DFT results

At the rev-vdW-DF2 level, surface decomposition of Ta(CH3)* to Ta(CH2)* + H* on the Al termination of Al3Ta(110) (remark: this method puts whole depositions too far uphill) shows a reaction energy (each species adsorbed separately) of 0.37 eV. According to optB88-vdW//rev-vdW-DF2, the dissociation of adsorbed BN into adsorbed B and N on the Al-terminated γ-TiAl(110) surface (remark: not checked against measurements) has a reaction energy (each species adsorbed separately) of -0.20 eV.